First-principles data

PBEsol against the same structure gives orthorhombic-II zirconium oxide (compare: structure) a PBEsol energy relative to the lower-energy structure in its trial report of 68 meV atom⁻¹. PBEsol against the same structure predicts that monoclinic lutetium orthotantalate (space group P21, No. 4) (compare: structure) has a PBEsol energy relative to the lower-energy structure in its trial report of 44 meV atom⁻¹.